First-principles data

SrNpO3 in Imma
functional: DFT-HSE06
calculated bandgap energy: 3.45 eV

TlBa3IrO6 in R-3c
functional: DFT-HSE06
calculated bandgap energy: 1.30 eV

CaLaRu2Si2 in P4mm
functional: DFT-r2SCAN
calculated bandgap energy: 0.00 eV

Nb4Au in Fmmm
functional: DFT-r2SCAN
calculated bandgap energy: 0.00 eV

C20H12Br2N2 in P-1
functional: DFT-HSE06
calculated bandgap energy: 3.28 eV

ErCrO4 in I4122
functional: DFT-HSE06
remark: 4f levels left out
calculated bandgap energy: 1.95 eV

RbPaPuO6 in Imma
functional: DFT-HSE06
calculated bandgap energy: 2.31 eV

SrCa2PbCl8 in P2/m
functional: DFT-HSE06
calculated bandgap energy: 5.38 eV

BaRhNbO6 in C2
functional: DFT-HSE06
calculated bandgap energy: 1.87 eV

CaSe in R3m
functional: DFT-HSE06
calculated bandgap energy: 3.12 eV
measured: CaSe (phase not stated): band gap 3.85 eV (2 K, indirect, X-Γ)

Ca2CdSbP in Cmc21
functional: DFT-HSE06
calculated bandgap energy: 1.00 eV

Na2MgGaF7 in Imma
functional: DFT-HSE06
calculated bandgap energy: 8.33 eV